| compound | symmetry | method | remark | PbS–PbSe mixing energy (Fm-3m endmembers as reference) [meV/atom] |
|---|---|---|---|---|
| ordered PbSe0.5S0.5 | P4/mmm | hybrid DFT (HSE06) | doubtful: it includes the strain energy of another functional's geometry | 12.40 |